Computed values

formula; system; method; remark; net growth per cycle (GPC) of Ru at 200 °C [atoms/nm²]; net growth per cycle (GPC) of Ru at 300 °C [atoms/nm²]; net growth per cycle (GPC) of Ru at 400 °C [atoms/nm²]
Ru(acac)2(CO)2/purge/Si2H6/purge cycle for thermal ALD of Ru on Ru(0001); doses: 10 Pa for 2 s then 100 Pa for 10 s, with 5 s purges, acac: acetylacetonate; a mean-field microkinetic model on r2SCAN+rVV10//rev-vdW-DF2 (worse than guessing on published processes); "this model missed its lab check; the model has no sink for the precursor's carbon, so any that stays limits growth; no growth of Ru, with solid SiC favoured; that may be false, as this functional puts deposition too far uphill"; 0.00; 0.00; 0.00